Computed values

According to r²SCAN+rVV10, a surface Zr atom (bonded to 6 O, and to Cl of the adsorbate; 1.3 Å below the adsorbate-free surface's top heavy atom) beside the adsorbed product of the step MoO2Cl2 → MoO2Cl* + Cl* on bare monoclinic-phase ZrO2 (-111) substrate (at a coverage of 0.75/nm²) (remark: the product may have lower forms) has a shortest Zr–O bond of 2.05 Å, a largest bond length d(Zr–O) of 2.20 Å and a r(Zr_surf–Cl_ads) of 2.59 Å.